Simulation summary

[r2SCAN] Sb2TaZr5 (C2/c), neutral point defect Sb_Ta, 32-atom supercell, referenced to the pure elements: formation energy = -2.09 eV
[PET-OMAD-S (machine-learned potential)] Ag4Au7Pd (P-1), neutral point defect Pd_Ag (next to 3 Ag, 8 Au and 1 Pd), 24-atom supercell, referenced to the pure elements: formation energy = -0.13 eV
[PBEsol] SrRh2P2 (P3221), neutral Sr vacancy, 30-atom cell, from the pure elements: formation energy = 3.91 eV
[LDA] Cr5V3 (Im-3m), neutral point defect Va_Cr (next to 2 Cr and 6 V), supercell size: 32 atoms, chemical potential limit: Cr-rich (remark: doubtful: it includes the strain energy of another functional's geometry): formation energy = 3.40 eV
[HSE06] Ag3Ni3Sn2 (Pmm2), neutral point defect Vac_Ni (site 1 of 2), 32-atom supercell, referenced to the pure elements (remark: doubtful: it includes the strain energy of another functional's geometry): formation energy = 0.32 eV
[LDA] Ge2Sn (Pmm2), neutral point defect Vac_Ge (site 8 of 8), supercell size: 24 atoms, chemical potential limit: Sn-rich: formation energy = 1.55 eV
[HSE06] CNTi6 (P-31c), neutral point defect Vac_C, 48-atom supercell, referenced to the pure elements (remark: doubtful: it includes the strain energy of another functional's geometry): formation energy = 2.09 eV
[MS-PBEl] AlZn7 (C2/m), neutral point defect Vac_Zn (next to 12 Zn), supercell size: 32 atoms, chemical potential limit: Al-rich (remark: doubtful: it includes the strain energy of another functional's geometry): formation energy = 0.36 eV